First-principles data

* Ga in place of one N atom 4.3 Å below the TiN(100) surface: rev-vdW-DF2 h_Ga above the clean-surface top atomic plane -4.22 Å, deviation of the gallium atom from the regular lattice position 0.08 Å, shortest Ga–Ti distance 2.29 Å, Bader charge of the gallium atom -0.90 e, greatest distance moved by a host atom 0.30 Å